First-principles data

At the DFT-r2SCAN level, orthorhombic NiCo9Fe5Si5 (space group Imm2, No. 44) shows a largest site-resolved magnetic moment of 3.10 Bohr magnetons, a μ_0M_s of 1.53 T, a Fermi-level spin polarization magnitude of 39 % and a magnetic energy difference ΔE = E_other − EFM (lowest-energy other order) of 58 meV per magnetic atom.

At the r2SCAN+D4 level, trigonal AcC9 (space group P-3m1, No. 164) shows a mass density of 5.13 g/cm^3, a decomposition energy (negative if stable) of 13 meV atom⁻¹ and a density of states at the Fermi energy of 0.20 per eV per atom.